DFT results

YCuS2(100)/ZnCl2(010) interface | r2SCAN+rVV10 with HSE06 band edges | ΔEv (film relative to the substrate) 1.98 eV | ΔEc (film relative to the substrate) -0.93 eV
BaO(100)/V2Se9(110) interface | r2SCAN+rVV10 with HSE06 band edges | ΔEv (film relative to the substrate) -0.06 eV | ΔEc (film relative to the substrate) 1.64 eV
Zn2SnO4(101) [spinel (111)]/YVO4(110) interface | r2SCAN+rVV10 with HSE06 band edges | ΔEv (film relative to the substrate) 2.32 eV | ΔEc (film relative to the substrate) 0.68 eV
MgGeAs2(001)/CdSnP2(100) interface, fit 3 | hybrid DFT (HSE06) (remark: not checked against measurements) | ΔEv (film relative to the substrate) 0.23 eV | ΔEc (film relative to the substrate) 0.55 eV
PtO2(010)/Dy2O3(110) interface | r2SCAN+rVV10 with HSE06 band edges (remark: 4f levels left out) | ΔEv (film relative to the substrate) -0.25 eV | ΔEc (film relative to the substrate) -3.63 eV
Nd2O2Te(103)/ZnTe(110) interface | r2SCAN+rVV10 with HSE06 band edges (remark: 4f levels left out) | ΔEv (film relative to the substrate) -0.39 eV | ΔEc (film relative to the substrate) -0.25 eV
trigonal SiO2(10-10)/MgB9N(0001) interface | r2SCAN+rVV10 with HSE06 band edges | ΔEv (film relative to the substrate) -3.68 eV | ΔEc (film relative to the substrate) 1.83 eV
BP(110)/rhombohedral LaAlO3(10-14) interface | r2SCAN+rVV10 with HSE06 band edges | ΔEv (film relative to the substrate) 3.50 eV | ΔEc (film relative to the substrate) 0.20 eV
VFeSb(100)/Cu2ZnSnSe4(100) interface | r2SCAN+rVV10 with HSE06 band edges | ΔEv (film relative to the substrate) -0.08 eV | ΔEc (film relative to the substrate) 0.60 eV
ZnGeP2(110)/SrMg2As2(0001) interface | r2SCAN+rVV10 with HSE06 band edges | ΔEv (film relative to the substrate) -0.12 eV | ΔEc (film relative to the substrate) -0.12 eV
MnF2(100)/rhombohedral Al2O3(01-12) interface | r2SCAN+rVV10 with HSE06 band edges | ΔEv (film relative to the substrate) 1.82 eV | ΔEc (film relative to the substrate) -1.56 eV
AgInS2(103)/AgAlS2(103) interface | r2SCAN+rVV10 with HSE06 band edges (remark: not checked against measurements) | ΔEv (film relative to the substrate) 0.38 eV | ΔEc (film relative to the substrate) -1.35 eV
Ga2Se3(010)/BP(110) interface | r2SCAN+rVV10 with HSE06 band edges | ΔEv (film relative to the substrate) -0.79 eV | ΔEc (film relative to the substrate) -0.68 eV
Rb2S(110)/PtP2(110) interface | r2SCAN+rVV10 with HSE06 band edges | ΔEv (film relative to the substrate) -1.70 eV | ΔEc (film relative to the substrate) -0.50 eV
BaCu2O2(001)/rhombohedral CuAlO2(01-12) interface | r2SCAN+rVV10 with HSE06 band edges | ΔEv (film relative to the substrate) -0.28 eV | ΔEc (film relative to the substrate) -1.20 eV
BiF3(100)/KPrO2(0001) interface | r2SCAN+rVV10 with HSE06 band edges (remark: 4f levels left out) | ΔEv (film relative to the substrate) -2.75 eV